Calculated properties

Calculations on MnGeAs2 (I-42d) with rev-vdW-DF2 yield a V/N of 23.2 Å3/atom.